Q: What does DFT-PBEsol give for In4AlAs5 in I-4m2 (on the lattice of In4AlP5) (remark: doubtful)?
A: The direction-averaged optical dielectric constant is 12.26 and the orientationally averaged refractive index in the long-wavelength limit is 3.501.

Task: estimate the r²SCAN+rVV10 result for La2GaFeO6 in R-3, rhombohedral (remark: not the ground state).
Answer: largest local spin magnetic moment μ_spin 4.029 Bohr magnetons

Task: estimate the r²SCAN+rVV10 result for SnPt2SSe5 in P3m1.
Answer: average volume per atom 22.4 Å3/atom

Q: What does DFT-PBEsol give for YScB4 in Pmmm, orthorhombic (1/1 superlattice)?
A: The formation energy per atom is -0.73 eV per atom.